First-principles data

Task: estimate the HSEsol result for the (100) surface of MgZnSe2 (Pmn21) (4.1 Å film).
Answer: computed E_g^dir 3.726 eV

Q: What does DFT-r2SCAN give for the (001) surface of CsGaBr4 (Pnma) (10.0 Å film)?
A: The computed E_g^dir is 4.161 eV.